Calculated properties

PBEsol run on Al3PAsSb (P3m1), +2.4% biaxial strain in the (11-20) plane (remark: without LO-TO splitting) finished: top optical phonon = 403 cm-1
HSE06 run on KBr2Cl (R-3m) (remark: doubtful) finished: hole mass (harmonic mean over directions) = 2.264 m_e
r2SCAN+D3(BJ)-ATM run on Na2ZrCl6 (I4/m) (remark: doubtful) finished: mean electron mass = 2.41 m_e
PBEsol run on KAlSbH (R3m), -1% biaxial strain in the (0001) plane finished: lowest optical phonon at the zone centre (negative if imaginary) = 87.06 cm⁻¹, mean electronic relative permittivity = 7.027, long-wavelength refractive index (mean over directions) = 2.651, birefringence (extraordinary less ordinary index) = -0.683